Computed values

Cu substituting for Mo at the coincidence interface of tetragonal MoSi2(110) with two sheets of graphene, one solute atom per 0.71 nm², matched at 4:13 surface cells, rotated by 13.9°, graphene strained by 2.1% and 1.8% by RPBE+D4 (remark: not checked against measurements; an idealized interface, with no sites tried inside the graphene) -> E$_{seg}$,min (from a substitutional site in bulk MoSi$_2$, negative if bound) -2.70 eV